Calculated properties

| crystal | symmetry | system | theory | change of the net moment by a vacancy [μB] |
|---|---|---|---|---|
| W2N3 | No. 8 | neutral missing N atom (V(N)) | r²SCAN | 1.01 |
| PtGeSe | No. 29 | neutral missing Se atom (V(Se)) | r2SCAN+rVV10 | 0.00 |
| ZnSc2S4 | Fd-3m | neutral Zn vacancy | r²SCAN | 0.00 |
| AgTlTe | No. 62 | neutral missing Te atom (V(Te)) | r2SCAN+rVV10 | 0.00 |
| PtBa | No. 194 | neutral missing Pt atom (V(Pt)) | r²SCAN | 0.00 |
| CaMo16O44 | R-3 | neutral O vacancy | r²SCAN | -1.91 |
| CrFeY2O6 | No. 14 | neutral missing O atom (V(O)) | r2SCAN+U | 0.00 |
| Al2SiTe | No. 122 | neutral missing Te atom (V(Te)) | r2SCANh | 0.00 |
| GaMnBaF7 | No. 15 | neutral missing Mn atom (V(Mn)) | r2SCAN+U | 3 |
| wolframite TaInO4 | No. 13 | neutral missing Ta atom (V(Ta)) | r²SCAN | 1 |
| Co5O8 | No. 216 | neutral missing O atom (V(O)) | r²SCAN | -0.02 |
| Nb2CaO6 | No. 12 | neutral missing O atom (V(O)) | r²SCAN | 0.00 |
| CuGa2AsTe2 | I-4m2 | neutral Te vacancy | r²SCAN | 0.00 |
| Na2SiO3 | No. 36 | neutral missing O atom (V(O)) | HSE06 | 0.00 |
| NbLi3S4 | No. 215 | neutral missing S atom (V(S)) | r²SCAN | 0.00 |
| AuSn5Se4 | I4/mmm | neutral Se vacancy | r2SCAN+rVV10 | 0.00 |